* Pd2Si (P-62m), +1.5% uniaxial strain along [11-20], other dimensions held: LAK DOS within ~0.2 eV of EF 0.203 states/eV per atom
* cubic intermetallic CePt4In (F-43m), -1% isotropic strain within the (001) plane: GGA-PBEsol (remark: doubtful: the average over energy may be far from the value at the Fermi level itself, and can even change the other way) DOS within ~0.2 eV of EF 0.760 states/eV per atom
* monoclinic VSTe (P2/m): HSE06 DOS within ~0.2 eV of EF 0.088 states/eV per atom, spin polarization around the Fermi energy 44.75 %, maximum site-projected spin moment 1.751 μ_B
* rhombohedral calcium cobalt phosphide Ca2Co3P (R-3m): r²SCAN DOS within ~0.2 eV of EF 0.618 states/eV per atom, spin polarization around the Fermi energy -38.98 %, maximum site-projected spin moment 1.226 μ_B
* rhombohedral intermetallic Co2Cu5Al (R-3m): SOGGA DOS within ~0.2 eV of EF 0.635 states/eV per atom, spin polarization around the Fermi energy -45.40 %, maximum site-projected spin moment 1.556 μ_B
* tetragonal intermetallic Sr2IrPt3In4 (P-4m2), at the lattice parameters of Sr2IrPt3Al4: r²SCAN (remark: doubtful) DOS within ~0.2 eV of EF 0.365 states/eV per atom
* trigonal intermetallic Ni3Zn2Sn (P-3m1), shear strain of +3.6% between the [11-20] and [0001] directions: r²SCAN DOS within ~0.2 eV of EF 0.489 states/eV per atom, energy relative to the unstrained structure 2.031 meV per atom, tangential stress 1.362 GPa
* orthorhombic intermetallic SmYCo (Immm): GGA-PBEsol (remark: doubtful) DOS within ~0.2 eV of EF 3.650 states/eV per atom, spin polarization around the Fermi energy 77.94 %, maximum site-projected spin moment 5.541 μ_B